DFT results

- dissociation of adsorbed BH3 into adsorbed BH2 and H on B-precovered Ru(0001) (23.6 B atoms per nm²), A = 1.02 nm²: r2SCAN+rVV10//rev-vdW-DF2 (remark: the same calculation in rev-vdW-DF2 missed its lab check on clean surfaces' barriers; the surface itself rearranges; the layer rearranges into a lower form than its reference; the layer has a lower arrangement that the search missed; the saddle has no imaginary mode on a rigid slab; counts from the reactant's rearranged layer; the top may be too high, as its layer is in a higher form than the reactant's; the search may have missed a lower arrangement of the layer) activation barrier from the adsorbed reactant 0.45 eV
- elementary step HCOOH* → HCOO* + H* on CH2CHCH2-covered Rh(211) with 2.8 preadsorbed CH2CHCH2 per nm², A = 1.07 nm²: r2SCAN+rVV10//rev-vdW-DF2 (remark: the same calculation in rev-vdW-DF2 missed its lab check on clean surfaces' barriers; the slab's lower magnetic state isn't used) activation barrier from the adsorbed reactant 0.26 eV, reverse activation barrier from the separately adsorbed products 1.23 eV, energy of the transition state less that on the clean surface, both relative to the gas 0.35 eV